First-principles data

RPBE on rescaled PBEsol geometries gives the B step (close-packed, with a triangular microfacet) on the (111) surface of Pt (Fm-3m) (unreconstructed, one layer high, from the vicinal (331) surface with terraces 5.6 Å wide) (remark: the same calculation in r2SCAN+rVV10 missed its lab check) an energy to form one repeat length of step edge of 291 meV and a step energy per unit length of 103.2 meV/Å.
LDA on rescaled PBEsol geometries gives the step along [010] on the (100) surface of nickel (Ni) (Fm-3m, no. 225) (obtained from the unreconstructed stepped (301) surface with single-layer steps and 5.2 Å terraces) (remark: the same calculation in r2SCAN+rVV10 missed its lab check) an energy to form one repeat length of step edge of 429 meV and a step energy per unit length of 125.2 meV/Å.
RPBE on rescaled PBEsol geometries predicts that the A step (close-packed, with a square microfacet) on the Ti-ended (111) surface of titanium nitride (TiN) (Fm-3m, no. 225) ((335) vicinal model, 9.5 Å terrace width, non-reconstructed one-layer step, energetically preferred edge termination in PBEsol halfway between the chemical potential limits, 3-coordinate N as its lowest-coordinated atom, nitrogen surplus of 1.3 atoms per edge repeat referenced to crystal and terraces) (remark: the same calculation in r2SCAN+rVV10 missed its lab check; the unreconstructed terrace may be unstable against steps) has a step formation energy per period at chemical potentials midway between the elemental limits of -697 meV, a step line energy at the midpoint of the chemical potential range bounded by the pure elements of -230.2 meV/Å, an E_step per period (Ti-rich, μ_Ti = μ of pure Ti) of 1349 meV and an E_step per period (N-rich, μ_N = μ of pure N) of -2743 meV.